DFT results

| compound | symmetry | method | result |
|---|---|---|---|
| AuBa2GaRh | No. 129 | r2SCAN meta-GGA | Re(ε) at 633 nm -5.7; imaginary part of the dielectric constant at a wavelength of 633 nm 11 |
| CrTe4TiV | No. 8 | r2SCAN meta-GGA | d ln M/d ln V 0.23; bulk modulus −V(∂P/∂V) 51.3 GPa |